Simulation summary

[r²SCAN] low-density amorphous InGaZnO4 (5.53 g/cm³), Zn atom (bonded to 5 O; 3.96 Å from the defect) at an O vacancy (charge +2; the missing O was bonded to 1 In, 2 Ga and 1 Zn; nearest metals Ga at 2.1 Å, Ga at 2.2 Å, In at 2.5 Å, Zn at 2.8 Å and Ga at 3.7 Å) (remark: such values missed their lab check; a learned potential made the glass): electric quadrupole interaction constant C_Q(⁶⁷Zn) = 34.4 MHz, quadrupolar asymmetry = 0.79